Simulation summary

Task: estimate the r2SCAN+rVV10 result for a top Zn atom (originally bonded to 4 Cl) carrying 2 OH (the surface has 2 Cl fewer) on (100) surface of δ-ZnCl2 (1.82 nm² cell) (remark: a state may be metastable).
Answer: Bader partial charge on the zinc atom 1.30 e, summed ligand Bader charge -1.29 e, outward shift of the Zn atom -0.29 Å, shortest bond distance from the Zn atom to the surface 2.32 Å and no. of Zn-surface bonds left 2